DFT results

At the SevenNet-0 (machine-learned potential) level, Sr4Mg3 (I4/mmm, #139) shows a Hill-averaged shear modulus G_H of 7.89 GPa, a VRH-averaged elastic modulus E of 20.24 GPa, an elastic constant C11 of 23.76 GPa, an elastic constant C12 of 9.93 GPa, an elastic constant C13 of 11.20 GPa and an elastic constant C33 of 27.76 GPa.
At the r²SCAN level, NbCr (Pm-3m, #221) shows a lattice parameter a of 3.086 Å.
At the r2SCAN+SOC level, Y on the La site (Y_La) (12-fold site) in MgLaSn2 (I-42m, #121) (1 in 8) shows an electronic density of states near the Fermi level (within about 0.4 eV) of 0.271 states/eV per atom.
At the SevenNet-l3i5 (machine-learned potential) level, HfTa2MoC3 (R3m) shows an elastic constant C44 of 81.28 GPa, an isotropic Poisson ratio (VRH) of 0.333, a longitudinal acoustic velocity (polycrystalline average) of 5.333 km s⁻¹, an aggregate shear-wave velocity V_S of 2.667 km s⁻¹ and an elastic Debye temperature θ_D of 381.5 K.
According to PBEsol, a neutral Ge-site vacancy (V_Ge) (site 3 of 7) in Ge11Si (R3, #146) (48-atom cell, Si-rich) has a ΔE_f of 2.38 eV.
According to r2SCAN+rVV10, TiNi2Cu (P4/mmm) has a heat of formation of -0.28 eV/atom.
At the r²SCAN level, the (10-11) surface of Ta5Ni8 (R-3m, #166) (4.1 Å film) shows an average nearest-neighbor distance of 2.410 Å, a slab thickness between the outermost nuclei of 3.461 Å and a minimum interatomic distance of 2.334 Å.
According to CAM-B3LYP, a neutral Se-on-Sn antisite defect (Se_Sn) (next to 6 Se) in Hf2Sn2S3Se5 (P3m1, #156) (36-atom cell) (remark: doubtful: the k-mesh, or the interpolation on it, may be too coarse) has a calculated maximum gap around the Fermi energy of 3.497 eV and a calculated energy gap between occupied and unoccupied states of 3.497 eV.
According to GAM, a freestanding sheet of As3Se4 has a work function of 4.29 eV.
At the vdW-DF3-opt1 level, the (100) surface of Zr4NbN4 (I4/m, #87) (10.6 Å film) (remark: doubtful: it includes the strain energy of another functional's geometry) shows a surface energy of 2.38 J/m2.
According to HSE06, the (10-10) surface of Sc6Zr2Ag (P-62m, #189) (7.3 Å film) has a work function of 3.70 eV.
At the SevenNet-l3i5 (machine-learned potential) level, Sc2SeS (P63/mmc) shows a K_0 of 87 GPa.
According to r2SCAN+D3(BJ), P substituting for S in InGaSSe (C2/m) (1 in 6) has a lattice parameter a of 10.64 Å, a cell parameter along the b axis of 3.880 Å, a c of 10.02 Å, an average bond length at the dopant site (3 nearest neighbors) of 2.386 Å and a ΔV_atom/V_atom of -0.105 %.
At the PET-OMat-S (machine-learned potential) level, CoNi2 (I41/amd, #141) shows an elastic constant C44 of 134.7 GPa, an isotropic Poisson ratio (VRH) of 0.282, a longitudinal acoustic velocity (polycrystalline average) of 5.914 km s⁻¹, an aggregate shear-wave velocity V_S of 3.258 km s⁻¹ and an elastic Debye temperature θ_D of 489.0 K.
According to N12, Eu on the Ga site (Eu_Ga) in rock-salt gallium(III) nitride (Fm-3m, #225) (1 in 27) has a cell spin magnetic moment of 6 μB and a largest atomic spin magnetic moment of 6.128 μB.
According to HISS, V4O2H7F (P1, #1) has a magnetic moment of 0.57 μ_B/atom.
According to BEEF-vdW, the (100) surface of YRhBi2 (P4/nmm, #129) (11.3 Å film) (remark: doubtful) has an electronic density of states near the Fermi level (within about 0.2 eV) of 0.554 states/eV per atom.
At the PBEsol level, Cs3Ag2Cl3Br2 (I4/mmm, #139) shows a heat of formation of -1.36 eV/atom.
At the SevenNet-0 (machine-learned potential) level, a neutral vanadium-site vacancy (v_V) (next to 5 Ru and 9 V) in V2Ru (P-3m1, #164) (36-atom cell, V-rich) shows a ΔE_f of 1.72 eV.
According to HSE12, the (001) surface of Pb5S4Se (I4/m, #87) (11.9 Å film) has a calculated direct gap E_g,dir of 2.429 eV.
At the HSE06 level, a sheet of WMoTe4 (Cmm2) (2 layers) shows an ionization potential (IP) of 5.09 eV.
According to r2SCAN+rVV10, the (11-20) surface of InSbSnS (R3m, #160) (7.1 Å film) has an ionization potential (IP) of 4.76 eV.
According to r²SCAN, PbCd3Se2S2 (Cm, #8) has an electron effective mass of 0.37 m_e.
At the PBEsol level, a (100)-oriented film of Ag8Ge (about 9 Å thick, with Zn for the outermost Ag) shows an electronic density of states near the Fermi level (within about 0.2 eV) of 0.263 states/eV per atom.
At the HSE06 level, the (010) surface of MgCdSeTe (Cc, #9) (13.2 Å film) shows a calculated energy band gap of 2.68 eV.
At the vdW-DF3-opt1 level, Ti2WIn (P4/mmm, #123) shows an electronic density of states near the Fermi level (within about 0.4 eV) of 0.668 states/eV per atom.
According to r2SCAN+D3(BJ), a freestanding sheet of LuOBr (lutetium oxybromide) (R-3m, #166) (1 layer) has a hole effective mass (harmonic mean over directions) of 1.266 m_e.
At the AM05 level, V6RhNi (Pm-3, #200) (remark: doubtful: it includes the strain energy of another functional's geometry) shows a heat of formation of -0.24 eV/atom.
At the r²SCAN level, the (110) surface of RbScO2 (I-42d) (10.5 Å film) shows a surface energy of 1.05 J/m2.
At the r2SCAN+SOC level, a neutral Pt vacancy in RhPt2Zn (Cmmm) (32-atom cell) shows an electronic density of states near the Fermi level (within about 0.4 eV) of 0.761 states/eV per atom.
At the r2SCAN+rVV10 level, a neutral Cs-site vacancy (V_Cs) in CsGaSe2 (C2, #5) (32-atom cell, from the pure elements) (remark: doubtful: it includes the strain energy of another functional's geometry) shows a ΔE_f of 4.14 eV.
At the TM level, Ga on the Ge site (Ga_Ge) in CaYAuGe (F-43m, #216) (1 in 8) (remark: doubtful: it includes the strain energy of another functional's geometry) shows an energy of substitution of 0.29 eV.